SiO2 (I-42d): theory against experiment

Lattice constant c: calculated: DFT-r2SCAN 7.313 Å; DFT (LDA) 7.284 Å | expt.: 7.17 Å (β-cristobalite)
Lattice constant a: calculated: DFT-r2SCAN 4.946 Å; DFT (LDA) 4.928 Å | expt.: 5.07 Å (β-cristobalite)